First-principles data

compound; symmetry; case; functional; remark; result
bare Ir(111); -; "O atom (in CO; bonded to C) of the adsorbed product of the step W(CO)6 → W(CO)5* + CO*, coverage 0.98 per nm²"; RPBE ΔSCF on r²SCAN+rVV10 geometries; "its lab check passed, but had no case like this; the product may have lower forms"; EB(O 1s) (EF = 0, calibrated to one experimental line) 532.01 eV
fluorinated anatase TiO2(001) (4.7 nm⁻² terminal F) after O→F exchange of 3.1 O nm⁻², 2 F per O; -; reaction O(surface) + 2 HF(g) → 2 F(surface) + H2O(g), 1.28 nm² supercell; HSE06//r²SCAN+rVV10; "not checked against measurements; a rebuilt layer, which a real surface needn't reach"; "cumulative average reaction energy up to this coverage, starting from zero -1.14 eV; mean reaction energy between 2.3 nm⁻² and this coverage -1.21 eV"
ordered Hf0.5Zr0.5O2; Pc, monoclinic; defect pair of a W-on-Hf substitution and a Zr vacancy, polar orthorhombic phase, Hf and Zr in alternate (001) planes, charge -1, spin 1/2, about C1 symmetry, nucleus: O with 2 Hf at 2.16 to 2.29 Å, 2 Zr at 2.18 to 2.27 Å and 1 O at 2.22 Å, 2.22 Å from the atom with the most spin; HSE06; this charge is never the stable one; "smallest-magnitude principal value of the ¹⁷O hyperfine tensor -22.7 MHz; ¹⁷O principal hyperfine coupling constant (middle by magnitude) -22.9 MHz; largest-magnitude principal value of the ¹⁷O hyperfine tensor -105 MHz; core-polarization contribution to the ¹⁷O isotropic hyperfine coupling constant 23.1 MHz"
HfO2 (polar orthorhombic Pca2₁) doped with La on 6.25% of the cation sublattice and charge-balanced by vacancies on 1.56% of O sites; -; (001) film, in-plane biaxial strain +2%, a single quasi-random Hf30La2O63 configuration, best (lowest) unconstrained path found for reversing P in 32 f.u.; LDA; not checked against measurements; ferroelectric switching barrier 32.9 meV per formula unit
monoclinic HfO2; P21/c; Nb on Hf's site, charge +1; PBEsol (partly with r²SCAN force constants) + T-matrix; "not checked against measurements; the defect's scattering is probably a little low; a charged defect's resonance can depend on the cell's size; the host's anharmonic force constants fit less well than usual"; ν_res, lowest resonant scattering frequency of phonons, sharp or broad, from phase shifts 6.3 THz
Ge-centred dangling bond with Si₂Ge back-bonds near the SiO2/Si0.5Ge0.5(001) interface with Si0.5Ge0.5 at its own relaxed lattice constant; -; 0.5 Å into the Si0.5Ge0.5 from interface 2, total charge -1, reaction: Ge-H + H in a bond of the channel → bare Ge + H2; HSE06; "one path at one site in one model; the bonds that change differ from those named; may include a change elsewhere in the stack; this method missed its lab check"; "forward barrier height 1.05 eV; reverse barrier 1.48 eV; ΔE = E_final − E_initial -0.43 eV"
tetragonal SrTiO3(001) with a TiO2 top layer, initially bare, after 14.9 HF per nm² are adsorbed; -; reaction HF(g) → HF(surface, split or whole), 1.21 nm² supercell; rev-vdW-DF2//r²SCAN+rVV10; "not checked against measurements; a rebuilt layer, which a real surface needn't reach"; "cumulative average reaction energy up to this coverage, starting from zero -1.29 eV; mean reaction energy between 9.9 nm⁻² and this coverage -0.88 eV"
hydrogenated amorphous silicon carbonitride (SiCN:H) with 21% H (modelled as Si46N32C26H28); -; reaction Si-N + HCl → Si-Cl + H-N of one molecule with one Si-N bond, at one 1.71 Å bond picked for a low transition state and as typical, with the attacked Si bonded to 1 H and 3 N, and the leaving N to 1 H and 2 Si at angles of 92° and 131° to the bond; r²SCAN on r²SCAN+rVV10 geometries; "the same calculation in r2SCAN+rVV10 missed its lab check on reaction energies; the glass is a bond-switching model; this glass's gap and easiest reactions may be those of defects; the attacked bond doesn't fully break"; product-state energy with the free molecule plus empty glass as the zero of energy (negative = more stable) -0.88 eV
HfF4 (100); -; reaction Hf(OH)2* + F* + H2O(g) → Hf(OH)3* + HF(g) at a top Hf atom (originally bonded to 6 F), 1.52 nm² supercell; r²SCAN+rVV10; not checked against measurements; reaction energy of the ligand uptake step 0.34 eV
3C-SiC; F-43m; C on Si's site next to C on Si's site, 3C polytype, charge +2, Cs symmetry, local vibrational mode: the 3rd highest of 6; r²SCAN; "the structure may be metastable in r2SCAN; may lie within the host's longitudinal optical band"; "share of the mode's kinetic energy on the defect's C with the longer distance to its nearest C 0.53; fraction of the mode's kinetic energy on one C atom 1.53 Å from the defect C (largest among 3 such atoms) 0.13; 2nd largest fractional contribution to the kinetic energy of the mode among the 3 carbon atoms 1.53 Å from the defect's carbon atom 0.13; KE_atom/KE_mode for C at 1.53 Å from the defect C (rank 3 of 3 such atoms, largest share first) 0.07; angle of the eigenvector from a ⟨110⟩ direction on the defect's C with the longer distance to its nearest C 0 degrees"
a 3-atom Ta cluster on bare ZrN(100); -; lowest flat-lying form; r²SCAN+rVV10; -; "minimum Ta–Ta distance within the cluster 2.62 Å; shortest interatomic distance to N in the surface 2.02 Å; Bader net charge on the supported cluster (positive = electron-deficient) -0.06 e; net spin magnetization of the cluster by Hirshfeld partitioning 1.9 μ_B; cluster–support adhesion energy, E_adh (gas-phase cluster fixed in the adsorbed geometry as reference, positive for binding) 11.82 eV"
Cl-adsorbed GaN(10-10) (θ = 2.0 Cl/nm², initially adsorbate-free surface); -; 0.99 nm² supercell; RPBE//r²SCAN+rVV10; -; change in vacuum level on surface modification, aligned to the potential in the slab interior 1.03 eV
Ge-substituted InSb (F-43m, 6.25% Ge occupancy on the Sb site, 9.0×10²⁰ cm⁻³); -; regular array of uncharged dopant atoms, r2SCAN+rVV10-optimized cell of the undoped host, spin-orbit effects omitted; r²SCAN; not checked against measurements; "VBM shift upon doping, with host-core alignment 0.096 eV; spectral weight PKm(k) of the valence band edge state 99 %; germanium character of the valence band edge 4.6 %; CBM shift upon doping, with host-core alignment 0.036 eV; spectral weight PKm(k) of the conduction band edge state 100 %; percentage contribution of germanium to the conduction band minimum (CBM) 3.0 %"
monoclinic ZrO2; -; C-on-O substitution, 4-coordinate O site, mean O–Zr bond length 2.21 Å, spin-only moments 1 μB (charge +1) and 0 μB (charge 0), charge +1 in a higher-lying local minimum; HISS; "one charge is never the lowest (negative U); this method missed its lab check"; "(+/0) level relative to the valence band maximum 3.55 eV; (+/0) level's depth below the conduction band minimum 2.59 eV"
glassy ZrF4; -; ligand transfer F* + Si(CH3)4 → CH3* + SiF(CH3)3, which hands CH3 to a top Zr atom (originally bonded to 6 F), 1.39 nm² supercell; transition-state theory on r²SCAN+rVV10; "this method missed its lab check on barriers; one site of one small amorphous model"; "log10 of the rate constant (s⁻¹) from the adsorbed state at 150 °C -6.8; log10 of the rate constant (s⁻¹) from the adsorbed state at 250 °C -3.3; log10 of the rate constant (s⁻¹) from the adsorbed state at 350 °C -0.9"
amorphous In-Ga-Zn oxide (In:Ga:Zn = 3:1:1); -; "O atom (bonded to 3 In and 1 Zn; 3.44 Å from the defect) at interstitial H (charge +1; as a hydroxyl; nearest metals In at 2.5 Å, Ga at 2.6 Å, In at 2.7 Å, In at 2.7 Å and In at 2.7 Å)"; r²SCAN; "such values missed their lab check; a learned potential made the glass"; "¹⁷O quadrupole coupling constant (C_Q) 1.89 MHz; EFG tensor asymmetry 0.33"